When Ir diffusing by the vacancy mechanism in hafnium monocarbide (#225) (on Hf's site, paired with a vacancy of Hf) is calculated with optB86b-vdW on r2SCAN geometries (remark: not checked against measurements; activation energies built on it missed their lab check), the migration barrier in all three dimensions is 5.50 eV and the highest saddle-point energy for solute jumps, relative to the most stable solute–vacancy pair is 4.63 eV.
When diffusion of the interstitial C along the Σ7 (321)[-111] symmetric tilt grain boundary in CsCl-type NiAl is calculated with DFT (PBEsol) (remark: not checked against measurements), the Em along [1̄11] is 1.07 eV, the Em along [14̄5] is 2.28 eV, the excess migration barrier over bulk for the easiest direction is 0.64 eV and the migration barrier in the easiest direction minus the bulk's, plus the segregation energy is -1.11 eV.
We ran DFT (r2SCAN) on diffusion of the interstitial F along the Σ11 (113)[1-10] symmetric tilt grain boundary in fluorite CoSi2 (remark: not checked against measurements; some host atoms leave their sites in the lowest form; not relaxed in its magnetic state) and found that its Em along [11̄0] is 2.10 eV, its excess migration barrier over bulk for the easiest direction is 0.53 eV and its migration barrier in the easiest direction minus the bulk's, plus the segregation energy is -1.23 eV.
When interstitial Hf diffusion in Ta₄N₅ (#87) is calculated with optB86b-vdW on r2SCAN geometries (remark: not checked against measurements), the Em along [001] is 5.59 eV, the upper bound on the 3D migration barrier is 5.59 eV and the formation energy of the highest transition state for Hf migration, referenced to bulk Hf is 4.64 eV.
When diffusion of the pair of substitutional Ta and a vacancy on Si sites in bulk C11b WSi2 is calculated with DFT (PBEsol) (remark: not checked against measurements), the barrier to migration is 1.40 eV.
We ran PBEsol on r2SCAN geometries on Ca diffusing by the vacancy mechanism in tantalum mononitride (#187) (on Ta's site, paired with a vacancy of Ta) (remark: not checked against measurements; a structure wasn't relaxed in its final electronic state; activation energies built on it missed their lab check) and found that its migration energy in the (001) plane is 3.86 eV, its upper bound on the 3D migration barrier is 4.17 eV and its highest saddle-point energy for solute jumps, relative to the most stable solute–vacancy pair is 1.10 eV.
When V_Ti–V_Si complex in titanium monosilicide (#62) is calculated with DFT (r2SCAN) (remark: this method missed its lab check on diffusion in compounds; uses lower magnetic states in which it wasn't relaxed; the path runs obliquely to this direction), the migration barrier along c is 2.08 eV and the defect formation energy plus migration barrier along the c axis, stoichiometric crystal at 300 °C is 5.82 eV.
We ran RPBE on r2SCAN geometries on interstitial Be diffusion in iridium dioxide (#136) (remark: not checked against measurements) and found that its Em along [001] is 0.91 eV, its migration barrier in all three dimensions is 2.17 eV and its formation energy of the highest transition state for Be migration, referenced to bulk Be is -0.73 eV.
When Zn diffusing by the vacancy mechanism in niobium mononitride (#187) (on Nb's site, paired with a vacancy of Nb) is calculated with PBEsol on r2SCAN geometries (remark: not checked against measurements; activation energies built on it missed their lab check), the migration energy in the (001) plane is 2.52 eV, the upper bound on the 3D migration barrier is 3.65 eV and the highest saddle-point energy for solute jumps, relative to the most stable solute–vacancy pair is 0.85 eV.
We ran RPBE on r2SCAN geometries on interstitial Ir diffusion in nickel monosilicide (#62) (axes b < a < c) (remark: not checked against measurements) and found that its Em along [010] is 2.92 eV, its upper bound on the migration barrier within the (001) plane is 3.20 eV, its upper bound on the 3D migration barrier is 3.21 eV, its formation energy of the highest transition state for Ir migration, referenced to bulk Ir is 3.08 eV, its ΔE (true interstitial − most stable form, on a host atom's site) is 1.83 eV and its activation energy for migration as a true interstitial, with no stop on a host atom's site is 1.57 eV.
We ran optB86b-vdW on r2SCAN geometries on Ni diffusing by the vacancy mechanism in hafnium metal (#194) (on Hf's site, paired with a vacancy of Hf) (remark: not checked against measurements) and found that its migration energy in the (001) plane is 0.66 eV, its upper bound on the 3D migration barrier is 0.72 eV, its highest saddle-point energy for solute jumps, relative to the most stable solute–vacancy pair is 0.67 eV and its vacancy–solute binding energy, positive for attraction is 0.09 eV.
We ran optB86b-vdW on r2SCAN geometries on Fe diffusing by the vacancy mechanism in tantalum metal (#229) (on Ta's site, paired with a vacancy of Ta) (remark: not checked against measurements) and found that its migration barrier in all three dimensions is 1.56 eV, its highest saddle-point energy for solute jumps, relative to the most stable solute–vacancy pair is 1.56 eV and its vacancy–solute binding energy, positive for attraction is 0.37 eV.
When diffusion of the pair of substitutional Sb and a vacancy on Si sites in bulk C11b MoSi2 is calculated with DFT (r2SCAN) (remark: not checked against measurements), the barrier to migration is 0.97 eV.
We ran RPBE on r2SCAN geometries on Na diffusing by the vacancy mechanism in trinickel silicide (#221) (on Ni's site, paired with a vacancy of Ni) (remark: not checked against measurements; an upper bound; activation energies built on it missed their lab check) and found that its migration barrier in all three dimensions is 1.20 eV and its highest saddle-point energy for solute jumps, relative to the most stable solute–vacancy pair is 1.14 eV.
When Rh diffusing by the vacancy mechanism in zirconium boride (#191) (on Zr's site, paired with a vacancy of Zr) is calculated with optB86b-vdW on r2SCAN geometries (remark: not checked against measurements; activation energies built on it missed their lab check), the migration energy in the (001) plane is 4.68 eV and the highest saddle-point energy for solute jumps, relative to the most stable solute–vacancy pair is 2.50 eV.
We ran DFT (r2SCAN) on Ag diffusing by the vacancy mechanism in Nb₄N₃ (#139) (on Nb's site, paired with a vacancy of Nb) (remark: not checked against measurements; activation energies built on it missed their lab check) and found that its migration energy in the (001) plane is 3.81 eV, its upper bound on the 3D migration barrier is 4.67 eV and its highest saddle-point energy for solute jumps, relative to the most stable solute–vacancy pair is 2.06 eV.
When Ag diffusing by the vacancy mechanism in AlIr (#221) (on Al's site, paired with a vacancy of Al) is calculated with PBEsol on r2SCAN geometries (remark: not checked against measurements; activation energies built on it missed their lab check), the migration barrier in all three dimensions is 2.65 eV and the highest saddle-point energy for solute jumps, relative to the most stable solute–vacancy pair is 2.65 eV.
We ran RPBE on r2SCAN geometries on Zr diffusing by the vacancy mechanism in purple gold (#225) (on Al's site, paired with a vacancy of Al) (remark: not checked against measurements; activation energies built on it missed their lab check) and found that its migration barrier in all three dimensions is 0.81 eV and its highest saddle-point energy for solute jumps, relative to the most stable solute–vacancy pair is 0.66 eV.
When Zn diffusing by the vacancy mechanism in AlMo₃ (#223) (on Mo's site, paired with a vacancy of Mo) is calculated with RPBE on r2SCAN geometries (remark: not checked against measurements; an upper bound; activation energies built on it missed their lab check), the migration barrier in all three dimensions is 3.23 eV and the highest saddle-point energy for solute jumps, relative to the most stable solute–vacancy pair is 1.68 eV.
We ran RPBE on r2SCAN geometries on Cu migration by the vacancy mechanism in RhSi (Pnma) (on Rh's site, paired with a vacancy of Rh, axes b < a < c) (remark: not checked against measurements; an upper bound; activation energies built on it missed their lab check) and found that its Em along [010] is 2.74 eV, its upper bound on the migration barrier within the (001) plane is 2.88 eV, its upper bound on the 3D migration barrier is 3.24 eV and its highest saddle-point energy for solute jumps, relative to the most stable solute–vacancy pair is 1.91 eV.
When interstitial vanadium diffusion in titanium diboride (#191) is calculated with RPBE on r2SCAN geometries (remark: not checked against measurements), the migration energy in the (001) plane is 0.71 eV and the migration barrier in all three dimensions is 2.41 eV.
We ran DFT (PBEsol) on diffusion of the pair of substitutional Mo and a vacancy on Al sites along the Σ5 (210)[001] symmetric tilt grain boundary in L12 Al3Sc (remark: not checked against measurements) and found that its Em along [001] is 1.12 eV, its Em along [12̄0] is 1.75 eV, its excess migration barrier over bulk for the easiest direction is -0.84 eV and its migration barrier in the easiest direction minus the bulk's, plus the segregation energy is -2.12 eV.
When Sb diffusing by the vacancy mechanism in tungsten monocarbide (#187) (on W's site, paired with a vacancy of W) is calculated with RPBE on r2SCAN geometries (remark: not checked against measurements; activation energies built on it missed their lab check), the migration energy in the (001) plane is 4.02 eV, the upper bound on the 3D migration barrier is 4.05 eV and the highest saddle-point energy for solute jumps, relative to the most stable solute–vacancy pair is 1.02 eV.
We ran optB86b-vdW on r2SCAN geometries on interstitial Sn diffusion in tantalum disilicide (#180) (remark: not checked against measurements) and found that its Em along [001] is 2.22 eV, its upper bound on the 3D migration barrier is 2.62 eV and its formation energy of the highest transition state for Sn migration, referenced to bulk Sn is 7.68 eV.
We ran hybrid DFT (HSE06) on interstitial Ni diffusion in anatase titania (path: the lowest for long-range travel, charge +2) (remark: not checked against measurements) and found that its activation barrier for hopping is 0.65 eV.
When La diffusing by the vacancy mechanism in molybdenum monocarbide (#187) (on Mo's site, paired with a vacancy of Mo) is calculated with PBEsol on r2SCAN geometries (remark: not checked against measurements; activation energies built on it missed their lab check), the migration barrier in all three dimensions is 4.73 eV and the highest saddle-point energy for solute jumps, relative to the most stable solute–vacancy pair is 0.70 eV.
We ran optB86b-vdW on r2SCAN geometries on interstitial Nb diffusion in vanadium mononitride (#187) (remark: not checked against measurements) and found that its migration energy in the (001) plane is 3.02 eV, its upper bound on the 3D migration barrier is 3.28 eV, its formation energy of the highest transition state for Nb migration, referenced to bulk Nb is 12.63 eV, its ΔE (true interstitial − most stable form, on a host atom's site) is 2.48 eV and its activation energy for migration as a true interstitial, with no stop on a host atom's site is 2.29 eV.
We ran DFT (r2SCAN) on Ta migration by the interstitial mechanism in TiSi2 (Cmcm) (axes a < c < b) (remark: not checked against measurements) and found that its migration energy in the (010) plane is 1.90 eV, its migration barrier in all three dimensions is 3.29 eV, its formation energy of the highest transition state for Ta migration, referenced to bulk Ta is 6.61 eV, its ΔE (true interstitial − most stable form, on a host atom's site) is 0.70 eV and its activation energy for migration as a true interstitial, with no stop on a host atom's site is 1.20 eV.
We ran DFT (r2SCAN) on Σ3 (112)[11̄0] symmetric tilt grain-boundary diffusion of the substitutional Si–vacancy pair, vacancy on Ru sites, in CsCl-type RuAl (remark: not checked against measurements; the defect's lowest form includes an antisite, and might come apart; a path might leave an antisite behind) and found that its Em along [11̄0] is 2.45 eV and its Em along [111̄] is 2.90 eV.
When interstitial Mo diffusion in ruthenium monosilicide (#221) is calculated with DFT (r2SCAN) (remark: not checked against measurements; a lower path may be missing), the migration barrier in all three dimensions is 1.34 eV, the formation energy of the highest transition state for Mo migration, referenced to bulk Mo is 9.24 eV and the activation energy for migration as a true interstitial, with no stop on a host atom's site is 0.50 eV.
We ran hybrid DFT (HSE06) on Br migration by the interstitial mechanism in CuAu-I ordered InGaAs2 (P-4m2) (an ordered alloy, path: the lowest for long-range travel within one plane, charge -1) (remark: not checked against measurements) and found that its activation barrier for hopping is 0.94 eV, its migration volume (positive if pressure raises the barrier) is 8.0 Å³, its rate of change of the diffusion barrier with equibiaxial tensile strain in the (001) plane is -61 meV/%, its minimum strain derivative of the migration barrier over orientations, for tensile strain under uniaxial stress along [100] of the tetragonal cell is -100 meV/% and its (∂Em/∂ε)_max over orientations, uniaxial stress along [100] in the tetragonal setting, tension positive is 40 meV/%.
We ran DFT (r2SCAN) on interstitial Mn diffusion in molybdenum hemicarbide (#60) (axes a < c < b) (remark: not checked against measurements; a lower path may be missing) and found that its Em along [001] is 0.91 eV, its migration barrier in all three dimensions is 0.96 eV and its formation energy of the highest transition state for Mn migration, referenced to bulk Mn is 5.01 eV.